r2SCAN gives KSr2Rh in P-3m1 a magnetization M of 0.00 Bohr magnetons per atom.
HSE06 gives AgI3 in R-3m, #166 a theoretical min. direct gap of 0.74 eV.